compound & symmetry & system & theory & remark & surface energy γ [J/m2] \\
\hline
Mg$_3$RhAg$_2$ & P$\bar{3}$m1, no. 164 & (10$\bar{1}$0) surface, 3.9 Å slab & MACE-MPA-0 (machine-learned potential) & - & 0.95 \\
damiaoite (PtIn$_2$) & - & (311) surface, 3.8 Å slab & hybrid DFT (HSE06) & doubtful: it includes the strain energy of another functional's geometry & 1.08 \\
Ba$_2$Pt$_6$GeAs & R$\bar{3}$m, no. 166 & (11$\bar{2}$0) surface, 13.4 Å slab & PET-MAD-S 1.6 (machine-learned potential) & - & 0.98 \\
Mg2CuNiGe2 & Ibam & (010) surface, 12.3 Å film & DFT-PBEsol & - & 0.92 \\
MnBiS$_2$Br & C2/m, no. 12 & (100) surface, 18.7 Å slab & DFT (LDA) & not the ground state; doubtful: it includes the strain energy of another functional's geometry & 0.56 \\
CdZnSe$_2$ & R3m, no. 160 & (11$\bar{2}$0) surface, 4.1 Å slab & DFT-PBEsol & - & 0.28 \\
Hf$_3$NbCN$_2$ & Imm2, no. 44 & (010) surface, 6.8 Å slab & DFT (r2SCAN) & - & 1.57 \\
TiMo$_3$ & Immm, no. 71 & (010) surface, 4.4 Å slab & hybrid DFT (HSE06) & doubtful: it includes the strain energy of another functional's geometry & 2.93 \\
Hf$_5$RhSb$_2$ & I4/mcm, no. 140 & (101) surface, 12.2 Å slab & r2SCAN+SOC & doubtful: it includes the strain energy of another functional's geometry & 1.59 \\
HgZn4S3Se2 & Imm2 & (100) surface, 5.9 Å film & HISS & doubtful: it includes the strain energy of another functional's geometry & 0.45 \\
TaW$_6$ & I4/mmm, no. 139 & (101) surface, 9.4 Å slab & DFT (r2SCAN) & - & 4.22 \\
LaAg3Zn2 & P63/mmc & (10-10) surface, 11.8 Å film & DFT (r2SCAN) & - & 1.06 \\